At the r²SCAN level, the (113) surface of Tm2CdIn5 (P4/mmm) shows a surface energy of 0.92 J/m2.
At the r²SCAN level, the (110) surface of CaAg2Ga (Pnma) shows a surface energy of 0.87 J/m2.
At the r2SCAN+rVV10 level, the (114) surface of HgAl2S4 (I-4) shows a surface energy of 0.79 J/m2.
According to r2SCAN+rVV10, the AgAlMg2Te4 (101) surface (I-42m) has a surface energy of 0.51 J/m2.
At the r²SCAN level, the Ag3AlMg (11-4) surface (P21/c) shows a surface energy of 0.99 J/m2.
According to r²SCAN, the orthorhombic BaNb2O6 (100) surface (C2221) has a surface energy of 0.95 J/m2.
According to r²SCAN, the GeS2 (100) surface (Fd-3m) has a surface energy of 0.12 J/m2.
At the r²SCAN level, the BaMo2O6Sr (101) surface (P4/mmm) shows a surface energy of 1.56 J/m2.
According to r²SCAN, the (112) surface of Zn2SnS4 (I-4) has a surface energy of 0.56 J/m2.
At the r²SCAN level, the Ca2N4SrU (101) surface (Fmm2) shows a surface energy of 0.73 J/m2.
According to r²SCAN, the Gd3Pt (010) surface (Pnma) has a surface energy of 0.94 J/m2.
According to r²SCAN, the (102) surface of NaZn2GaSe4 (I-42m) has a surface energy of 0.36 J/m2.
According to r²SCAN, the CoZr2 (100) surface (I4/mcm) has a surface energy of 1.89 J/m2.
According to r²SCAN, the As2BaOTi2 (001) surface (P4/mmm) has a surface energy of 0.62 J/m2.
According to r²SCAN, the Mg5O6Zn (10-1) surface (C2/m) has a surface energy of 1.04 J/m2.
At the r²SCAN level, the (120) surface of MgGa2SiN4 (Pmn21) shows a surface energy of 1.94 J/m2.
According to r2SCAN+rVV10, the (10-14) surface of RbCd4As3 (R-3m) has a surface energy of 0.44 J/m2.
According to r²SCAN, the CuGa3Sc2 (100) surface (Pmm2) has a surface energy of 1.42 J/m2.
At the r²SCAN level, the (10-10) surface of γ-MoC (P-6m2) shows a surface energy of 3.10 J/m2.
According to r²SCAN, the Ni6Y3Zn5 (123) surface (Immm) (ISPIN = 1) has a surface energy of 1.47 J/m2.
At the r2SCAN+rVV10 level, the (20-1) surface of Sc5SiTe5 (C2/m) shows a surface energy of 0.66 J/m2.
At the r²SCAN level, the C2SiV4 (130) surface (Cmcm) shows a surface energy of 2.00 J/m2.
According to r2SCAN+rVV10, the InLa2Te (010) surface (Cmcm) has a surface energy of 0.57 J/m2.
According to r2SCAN+rVV10, the OsRu2V5 (105) surface (I4/mmm) has a surface energy of 3.61 J/m2.
At the r²SCAN level, the CSbZr2 (0001) surface (P63/mmc) shows a surface energy of 1.60 J/m2.
According to r2SCAN+rVV10, the (11-1) surface of AgBi3S5 (C2/m) has a surface energy of 0.50 J/m2.
At the r²SCAN level, the NO3Zr8 (201) surface (C2/m) shows a surface energy of 1.63 J/m2.
According to r²SCAN, the IrLaMg3 (10-4) surface (P21/m) has a surface energy of 0.83 J/m2.
According to r2SCAN+U, the rhombohedral BiFeO3 (10-14) surface (R3c) has a surface energy of 1.02 J/m2.
According to r²SCAN, the CsF7Sb2 (31-1) surface (C2/c) has a surface energy of 0.19 J/m2.
According to r²SCAN, the AgCdCuGeSe4 (102) surface (I-4) has a surface energy of 0.38 J/m2.
At the r²SCAN level, the Ag2Se (021) surface (P212121) shows a surface energy of 0.38 J/m2.